DFT results

Within r2SCAN meta-GGA, Zn2SbBr [I-42d, #122] is found to have a density of 4.855 g/cm³, a mean distance to the nearest neighbour of 2.599 Å, a lattice constant a of 6.007 Å, a lattice constant c of 12.60 Å and a mean distance from the Sb site to its 4 nearest neighbours of 2.550 Å.
SrCoO2 [P3121, #152] was studied in r2SCAN meta-GGA, where its density equals 4.906 g/cm³, its mean distance to the nearest neighbour equals 2.052 Å, its lattice constant a equals 5.660 Å, its lattice constant c equals 6.535 Å and its mean distance from Co to its 4 nearest neighbours equals 1.954 Å.
Within DFT (PBEsol), Ta3V [Cmcm, #63] is found to have a density of 14.88 g/cm³, a mean distance to the nearest neighbour of 2.732 Å, a lattice constant a of 9.017 Å, a lattice constant b of 9.135 Å, a lattice constant c of 3.217 Å and a mean distance from the Ta site to its 14 nearest neighbours of 2.976 Å.
Li2LaBiSeS3 [Pm, #6] was studied in r2SCAN meta-GGA, where its density equals 4.772 g/cm³, its mean distance to the nearest neighbour equals 2.708 Å, its lattice constant a equals 6.746 Å, its lattice constant b equals 4.119 Å, its lattice constant c equals 7.102 Å and its β of the conventional cell equals 108.8 °.
Within r2SCAN meta-GGA, CuAg2Al3S6 [C2, #5] is found to have a density of 3.785 g/cm³, a mean distance to the nearest neighbour of 2.316 Å, a lattice constant a of 12.67 Å, a lattice constant b of 5.300 Å, a lattice constant c of 7.819 Å and a β of the conventional cell of 112.6 °.
Within r2SCAN meta-GGA, HfRu2Ge [P4/mmm] is found to have a density of 12.54 g/cm³, a mean distance to the nearest neighbour of 2.693 Å, a lattice constant a of 4.319 Å, a lattice constant c of 3.217 Å and a mean distance from the Hf site to its 8 nearest neighbours of 2.693 Å.
Zr3In [P63/mmc, #194] was studied in r2SCAN meta-GGA, where its density equals 7.182 g/cm³, its mean distance to the nearest neighbour equals 3.124 Å, its lattice constant a equals 6.314 Å, its lattice constant c equals 5.203 Å and its mean distance from the Zr site to its 12 nearest neighbours equals 3.169 Å.
Within r2SCAN meta-GGA, Nb2RuNi [P4/mmm, #123] is found to have a density of 9.637 g/cm³, a mean distance to the nearest neighbour of 2.729 Å, a lattice constant a of 4.010 Å, a lattice constant c of 3.702 Å and a mean distance from the Nb site to its 12 nearest neighbours of 2.765 Å.
LuAlCO [R-3m, #166] was studied in HSE06 hybrid DFT, where its density equals 7.489 g/cm³, its mean distance to the nearest neighbour equals 2.022 Å, its lattice constant a equals 3.393 Å, its lattice constant c equals 30.69 Å and its mean distance from the Lu site to its 6 nearest neighbours equals 2.360 Å.
Within HSE06 hybrid DFT, cubic perovskite CsTaO3 is found to have a density of 8.727 g/cm³, a mean distance to the nearest neighbour of 2.219 Å, a lattice constant a of 4.099 Å and a mean distance from the Cs site to its 12 nearest neighbours of 2.898 Å.
ordered CdBe2S2.5Se0.5 [R3m, #160] was studied in HSE06 hybrid DFT, where its density equals 3.817 g/cm³, its mean distance to the nearest neighbour equals 2.163 Å, its lattice constant a equals 3.676 Å, its lattice constant c equals 55.78 Å and its mean distance from the Be site to its 4 nearest neighbours equals 2.189 Å.
Hg2SeTe [R3m] was studied in r²SCAN+rVV10, where its density equals 9.729 g/cm³, its mean distance to the nearest neighbour equals 2.927 Å, its lattice constant a equals 4.100 Å, its lattice constant c equals 21.38 Å and its mean distance from the Hg site to its 3 nearest neighbours equals 2.926 Å.
LaTaO4 [P4/nbm, #125] was studied in HSE06 hybrid DFT, where its density equals 7.665 g/cm³, its mean distance to the nearest neighbour equals 1.979 Å, its lattice constant a equals 5.650 Å, its lattice constant c equals 5.210 Å and its mean distance from the La site to its 6 nearest neighbours equals 2.502 Å.
BeLiAgGeS4 [I-4, #82] was studied in HSE06 hybrid DFT, where its density equals 3.547 g/cm³, its mean distance to the nearest neighbour equals 2.237 Å, its lattice constant a equals 5.060 Å, its lattice constant c equals 11.87 Å and its mean distance from the Li site to its 4 nearest neighbours equals 2.423 Å.
Within r2SCAN meta-GGA, CdBePH [P3m1, #156] is found to have a density of 4.717 g/cm³, a mean distance to the nearest neighbour of 1.857 Å, a lattice constant a of 3.613 Å, a lattice constant c of 4.777 Å and a mean distance from the Cd site to its 3 nearest neighbours of 2.241 Å.
Within r2SCAN meta-GGA, Ru3CuAl2 [P3m1, #156] is found to have a density of 8.477 g/cm³, a mean distance to the nearest neighbour of 2.570 Å, a lattice constant a of 2.749 Å, a lattice constant c of 12.59 Å and a mean distance from the Ru site to its 12 nearest neighbours of 2.670 Å.
Sc2InS [R3m, #160] was studied in DFT (PBEsol), where its density equals 4.841 g/cm³, its mean distance to the nearest neighbour equals 2.647 Å, its lattice constant a equals 3.507 Å, its lattice constant c equals 22.88 Å and its mean distance from the S site to its 6 nearest neighbours equals 2.501 Å.
Within r2SCAN meta-GGA, InScAl3Sb5 [Imm2, #44] is found to have a density of 4.434 g/cm³, a mean distance to the nearest neighbour of 2.717 Å, a lattice constant a of 4.453 Å, a lattice constant b of 4.454 Å, a lattice constant c of 32.08 Å and a mean distance from the Sc site to its 4 nearest neighbours of 2.847 Å.
Within r2SCAN meta-GGA, CaMnRhAs2 [F222, #22] is found to have a density of 6.615 g/cm³, a mean distance to the nearest neighbour of 2.544 Å and a mean distance from As to its 5 nearest neighbours of 2.461 Å.
rock-salt NaCl [Fm-3m, #225] (+0.8% biaxial strain in the (110) plane) was studied in r2SCAN meta-GGA, where its density equals 2.203 g/cm³, its mean distance to the nearest neighbour equals 2.797 Å, its shortest distance from Cl to its first shell of neighbours equals 2.797 Å, its longest distance from Cl to its first shell of neighbours equals 2.815 Å and its strain normal to the (110) plane equals -0.517 %. Experiment gives unstrained NaCl (rock salt, Fm-3m) a density of 2.17 g/cm³.
MgSrCu2 [P63/mmc, #194] was studied in r2SCAN meta-GGA, where its density equals 4.318 g/cm³, its mean distance to the nearest neighbour equals 2.711 Å, its lattice constant a equals 4.454 Å, its lattice constant c equals 10.70 Å and its mean distance from the Sr site to its 14 nearest neighbours equals 3.505 Å.
Within r2SCAN meta-GGA, SrSn3Se4 [Cmmm, #65] is found to have a density of 5.545 g/cm³, a mean distance to the nearest neighbour of 3.038 Å, a lattice constant a of 8.643 Å, a lattice constant b of 12.21 Å, a lattice constant c of 4.312 Å and a mean distance from the Sr site to its 6 nearest neighbours of 3.079 Å.
NaCl-type CsF (+1.5% biaxial strain in the (001) plane) was studied in r2SCAN meta-GGA, where its density equals 4.535 g/cm³, its mean distance to the nearest neighbour equals 2.985 Å, its shortest distance from F to its first shell of neighbours equals 2.985 Å, its longest distance from F to its first shell of neighbours equals 3.052 Å and its strain normal to the (001) plane equals -0.723 %. In the lab, unstrained CsF (Fm-3m) shows a density of 4.65 g/cm³.
GaAl5P6 [P3m1] was studied in r2SCAN meta-GGA, where its density equals 2.635 g/cm³, its mean distance to the nearest neighbour equals 2.370 Å, its lattice constant a equals 3.871 Å, its lattice constant c equals 18.96 Å and its mean distance from the P site to its 4 nearest neighbours equals 2.371 Å.
KNaLiVTe4 [I-4, #82] was studied in r2SCAN meta-GGA, where its density equals 3.783 g/cm³, its mean distance to the nearest neighbour equals 2.774 Å, its lattice constant a equals 7.800 Å, its lattice constant c equals 9.097 Å and its mean distance from the Te site to its 3 nearest neighbours equals 2.817 Å.
CaMoN2 [P63/mmc] was studied in r2SCAN meta-GGA, where its density equals 6.028 g/cm³, its mean distance to the nearest neighbour equals 2.203 Å, its lattice constant a equals 3.025 Å, its lattice constant c equals 11.40 Å and its mean distance from the Ca site to its 6 nearest neighbours equals 2.369 Å.
Within r²SCAN+D3(BJ), Sb2STeSe [P2/m, #10] is found to have a density of 5.709 g/cm³, a mean distance to the nearest neighbour of 2.825 Å, a lattice constant a of 7.027 Å, a lattice constant b of 4.067 Å, a lattice constant c of 10.04 Å and a β of the conventional cell of 102.2 °.
Within r2SCAN meta-GGA, VWPt2 [Cmmm, #65] is found to have a density of 17.68 g/cm³, a mean distance to the nearest neighbour of 2.693 Å, a lattice constant a of 5.385 Å, a lattice constant b of 8.089 Å, a lattice constant c of 2.695 Å and a mean distance from the Pt site to its 12 nearest neighbours of 2.750 Å.
Within r2SCAN meta-GGA, Ti2Ru3PtAl2 [P4/mmm, #123] is found to have a density of 9.550 g/cm³, a mean distance to the nearest neighbour of 2.617 Å, a lattice constant a of 3.058 Å, a lattice constant c of 12.04 Å and a mean distance from the Pt site to its 8 nearest neighbours of 2.665 Å.
RbCoF6 [R-3m, #166] was studied in r2SCAN meta-GGA, where its density equals 3.562 g/cm³, its mean distance to the nearest neighbour equals 1.896 Å, its lattice constant a equals 7.530 Å, its lattice constant c equals 7.358 Å and its mean distance from the Co site to its 6 nearest neighbours equals 1.748 Å.
Hf4O [Pm-3m, #221] was studied in r2SCAN meta-GGA, where its density equals 13.37 g/cm³, its mean distance to the nearest neighbour equals 2.432 Å, its lattice constant a equals 4.492 Å and its mean distance from the Hf site to its first shell of neighbours equals 2.866 Å.
RuIr [Pmma, #51] was studied in r2SCAN meta-GGA, where its density equals 17.59 g/cm³, its mean distance to the nearest neighbour equals 2.667 Å, its lattice constant a equals 4.320 Å, its lattice constant b equals 2.717 Å, its lattice constant c equals 4.717 Å and its mean distance from the Ir site to its 12 nearest neighbours equals 2.696 Å.